Calculated properties

CuCdGaS3 [C222_1] was studied in HSE06+D3, where its V/N equals 20.1 Å^3/atom.
Within DFT-r2SCAN, Sr3MnTi2O9 [P-3m1] is found to have a V/N of 11.6 Å^3/atom.
Within r2SCAN+U, CaScTi(PO4)3 [R3c] is found to have a V/N of 13.2 Å^3/atom.
Sr2MnAs2 [Ibam] was studied in r2SCAN+rVV10, where its V/N equals 26.9 Å^3/atom.